Simulation summary

rev-vdW-DF2 predicts that Sc$_{3}$Ru$_{2}$Cu (P4/mmm) (in the unit cell of Ti$_{3}$Ru$_{2}$Cu) has a mean density of states in a window of roughly ±0.2 eV centred on E$_{F}$ of 0.549 states/eV per atom.